Computed values

Compound; Case; Method; Remark; Result
amorphous SiO2 slab bearing 4.1 OH per square nanometer of surface; band of the O-H stretch of hydrogen-bonded OH bonded to Mo and Si (one mode per cell) at the reacting site before the step O-H* + O-MoOCl3* → (O)2MoOCl2* + HCl (earlier: MoOCl4 binds at O-H and loses Cl as HCl), 1.5 nm² per periodic cell; rev-vdW-DF2; one small patch, and a learned potential made the glass; mean internuclear distance r of the bonds taking part in the stretch 0.990 Å
clean (-111) face of ZrO2 in the monoclinic phase; "O atom (in C3H5O2; bonded to C, and to Zr of the surface; one of 2 alike) of reacted EtCOOH (split into C3H5O2 (on Zr) and H (on O)), surface concentration Γ = 0.75 nm⁻²"; HSE06 ΔSCF on r2SCAN+rVV10 geometries; "not checked against measurements; other products may be lower"; EB(O 1s) minus EB of O bonded to C in gaseous EtCOOH -1.15 eV